r2SCAN meta-GGA predicts that Li5BiO5 (C2/m) has a density of 4.65 g/cm³, an energy above competing phases of 0 meV/atom and a cohesive energy of 3.99 eV/atom.
r2SCAN meta-GGA predicts that CaZrAl4 (R-3m) has a density of 3.46 g/cm³, an energy above competing phases of 32 meV/atom, a cohesive energy of 4.14 eV/atom and a states at Fermi level of 0.49 per eV per atom.
r2SCAN meta-GGA predicts that Sr(PF6)F (P4212) has a density of 3.59 g/cm³, an energy above competing phases of 29 meV/atom and a cohesive energy of 4.56 eV/atom.
r²SCAN+rVV10 predicts that 1T-Nb2CS2 has a density of 5.41 g/cm³, an energy above competing phases of 38 meV/atom, a cohesive energy of 6.51 eV/atom and a states at Fermi level of 0.30 per eV per atom.
r2SCAN meta-GGA gives LiCuHfS3 (Cmc21) a density of 5.42 g/cm³, an energy above competing phases of 67 meV/atom and a cohesive energy of 4.76 eV/atom.
r2SCAN meta-GGA gives YRuAsO (P4/nmm) a density of 7.14 g/cm³, an energy above competing phases of -31 meV/atom, a cohesive energy of 6.09 eV/atom and a states at Fermi level of 0.24 per eV per atom.
r2SCAN meta-GGA predicts that LiYTe2 (P-3m1) has a density of 5.05 g/cm³, an energy above competing phases of -28 meV/atom and a cohesive energy of 4.10 eV/atom.
r²SCAN+rVV10 predicts that Rb2AgRhI6 (P-3m1) (no spin) has a density of 5.01 g/cm³ and a cohesive energy of 2.77 eV/atom.
r²SCAN+rVV10 gives TlPb3Se3F (P3m1) a density of 8.34 g/cm³, an energy above competing phases of 42 meV/atom and a cohesive energy of 3.52 eV/atom.
r2SCAN meta-GGA predicts that ReAuP4 (C2/m) (no spin) has a density of 8.18 g/cm³, a cohesive energy of 4.31 eV/atom and a states at Fermi level of 0.022 per eV per atom.
r2SCAN meta-GGA predicts that Hf2CSe (P63/mmc) has a density of 11.73 g/cm³, an energy above competing phases of -99 meV/atom, a cohesive energy of 7.02 eV/atom and a states at Fermi level of 0.15 per eV per atom.
r²SCAN+D4 predicts that La2SiCl2 (R-3m) has a density of 4.03 g/cm³ and an energy above competing phases of 23 meV/atom.
r²SCAN+D4 gives GaO(OH) (R3m) a density of 4.90 g/cm³ and an energy above competing phases of 29 meV/atom. Experimentally, GaO(OH) (phase not stated) has a density of 5.23 g/cm³ (orthorhombic).
r2SCAN meta-GGA gives Y3Co6Sn5 (Immm) a density of 7.74 g/cm³, an energy above competing phases of 62 meV/atom, a cohesive energy of 4.41 eV/atom and a states at Fermi level of 0.63 per eV per atom.
r²SCAN+rVV10 predicts that TbOBr (R-3m) has a density of 6.72 g/cm³ and an energy above competing phases of 30 meV/atom.
r2SCAN meta-GGA predicts that LiPt2Ga (I4/mmm) has a density of 14.26 g/cm³, an energy above competing phases of -101 meV/atom, a cohesive energy of 4.74 eV/atom and a states at Fermi level of 0.20 per eV per atom.
r2SCAN meta-GGA gives Cs2CaH4 (I4/mmm) a density of 3.13 g/cm³ and an energy above competing phases of -5 meV/atom.
r²SCAN+D4 predicts that AgScP2S6 (P-31c) has a density of 3.16 g/cm³ and an energy above competing phases of -38 meV/atom.
r2SCAN meta-GGA predicts that BN (P63/mmc) has a density of 2.21 g/cm³, an energy above competing phases of -1241 meV/atom and a cohesive energy of 6.87 eV/atom. In the lab, it shows a density of 2.25 g/cm³ (hexagonal, theoretical) and a cohesive energy of 6.6 eV per atom (hexagonal).
GGA-PBEsol gives AlB2-type ZrB2 (P6/mmm) a density of 6.20 g/cm³ and a states at Fermi level of 0.09 per eV per atom. As measured, it has a density of 6.09 g/cm³ (hexagonal, from X-rays).
r2SCAN meta-GGA gives BaMgSi (P4/nmm) a density of 3.71 g/cm³, an energy above competing phases of -98 meV/atom, a cohesive energy of 3.28 eV/atom and a states at Fermi level of 0.08 per eV per atom. Measurements on BaMgSi (P4/nmm) find a density of 3.81 g/cm³ (anti-PbFCl type, directly measured density).
r²SCAN+rVV10 predicts that Ca2AgCl5 (Cm) has a density of 2.89 g/cm³, an energy above competing phases of 45 meV/atom and a cohesive energy of 4.00 eV/atom.
r2SCAN meta-GGA predicts that La2BeSi3 (P-6m2) has a density of 4.90 g/cm³, a cohesive energy of 4.97 eV/atom and a states at Fermi level of 0.203 per eV per atom.
r²SCAN+rVV10 predicts that AuScO2 (R-3m) has a density of 8.33 g/cm³, an energy above competing phases of 26 meV/atom and a cohesive energy of 5.89 eV/atom.
r²SCAN+rVV10 gives ZrHg3Cd5 (Fmm2) a density of 10.83 g/cm³, an energy above competing phases of 59 meV/atom, a cohesive energy of 1.68 eV/atom and a states at Fermi level of 0.37 per eV per atom.
r2SCAN meta-GGA predicts that SrPtIr2O6 (Cmmm) has a density of 10.40 g/cm³, a cohesive energy of 5.18 eV/atom and a states at Fermi level of 0.533 per eV per atom.
r²SCAN+rVV10 gives K4AgCl5 (I4) a density of 2.61 g/cm³ and a cohesive energy of 3.28 eV/atom.
r2SCAN meta-GGA gives ZrO(C4O4) (P4/m) a density of 2.45 g/cm³, an energy above competing phases of 351 meV/atom and a cohesive energy of 6.42 eV/atom.
r²SCAN+rVV10 gives BaAg2GeAs (I4mm) a density of 7.29 g/cm³, an energy above competing phases of 53 meV/atom, a cohesive energy of 3.65 eV/atom and a states at Fermi level of 0.24 per eV per atom.
r2SCAN meta-GGA gives CrBe2 (P63/mmc) a density of 4.09 g/cm³, an energy above competing phases of 12 meV/atom and a cohesive energy of 3.96 eV/atom. When it is measured, the density is 4.34 g/cm³ (X-ray density).
r²SCAN+rVV10 gives rock-salt NaCl (Fm-3m) a density of 2.25 g/cm³, an energy above competing phases of -508 meV/atom and a cohesive energy of 3.37 eV/atom. In experiments on it, the density is 2.18 g/cm³ (rock salt, 298 K, approximate) and the cohesive energy is 153 kcal/mol.
rev-vdW-DF2 gives Ge2TeS (Cm) a density of 5.24 g/cm³ and an energy above competing phases of 43 meV/atom.